DFT results

We ran ωB97X-D3(BJ) on gaseous Nb(iPr)F4 (name: tetrafluoro(isopropyl)niobium) and found that its centre-to-ligand Nb–C distance is 2.123 Å, its center-to-ligand d_min(Nb–F) is 1.848 Å, its longest centre–ligand distance r_max(Nb–F) is 1.877 Å, its smallest C–Nb–F valence angle is 86 degrees, its max. bond angle C-Nb-F is 117 degrees and its narrowest F–Nb–F angle is 90 degrees.